Computed values

| crystal | space group | system | method | remark | result |
|---|---|---|---|---|---|
| TlSi17Sb | P3m1 | - | r²SCAN | - | formation energy 0.0 eV per atom |
| pyrite-type SnN₂ | - | - | r²SCAN+rVV10 | - | atomic volume 11 Å³ per atom |
| KLi₃TiO₄ (potassium lithium titanium oxide) | P1̄, no. 2 | - | r²SCAN+rVV10 | - | self-trapping energy EST for electrons 1.08 eV; energy of the self-trapped electron level below the conduction band edge 2.33 eV; Ti-centered electron polaron level depth 2.33 eV |
| Tl2WO4 | P-3m1 | (0001) surface | r²SCAN+rVV10 | - | ionization potential (IP) 5.7 eV |
| OsSi₂P₄ | Pc, no. 7 | elements: metals | r²SCAN | - | minimum anti-site pair energy 4.00 eV |
| Ca26ThC27Se9 | P-6m2 | - | B3LYP | - | theoretical electronic band gap Eg with SOC included 1.23 eV; ρ 3.09 g/cm^3; energy relative to competing phases 104 meV per atom |
| ZnTa₃S₆ (zinc tantalum sulfide) | P2₁/m, no. 11 | - | GGA-PBEsol | - | magnetic moment per atom 0.0 μB/atom |
| Ba2Sb2O7 | Imma | (211) surface | r²SCAN | - | surface energy 1.1 J m⁻² |
| LiPrCo26Ni14Al4B12 | R3m | - | r²SCAN | - | energy relative to competing phases 42 meV per atom; DOS at EF 0.61 per eV per atom |
| Sc₄GeS₂(023) surface | Cmcm, no. 63 | - | r²SCAN | - | electron work function 3.1 eV |
| Sc12Hf6Ti6C17 | P-3m1 | - | r²SCAN | the magnetic order is undecided | site magnetic moment (max.) 0.08 μB; μ0M 0.04 T; spin polarization ratio at the Fermi energy (absolute value) 20 % |
| Zn₃Sn₂O₇ (zinc tin oxide) | Cmc2₁, no. 36 | - | HSE | - | theoretical band gap 3.0 eV |
| AcNb3O9 | P212121 | - | r²SCAN | - | theoretical band gap 2.7 eV |
| Ga₅Al₃SiO₁₄ | Cm, no. 8 | - | r²SCAN | - | ρ 4.93 g/cm^3; energy relative to competing phases 39 meV per atom; cohesive energy 5.59 eV per atom |
| SrNi2 | P-3m1 | - | r²SCAN+rVV10 | - | formation energy 0.0 eV per atom |
| Ti₈Al₂Sn₃N₄ (titanium aluminum tin nitride) | Pm, no. 6 | (001) surface | r²SCAN | - | surface energy 0.7 J m⁻² |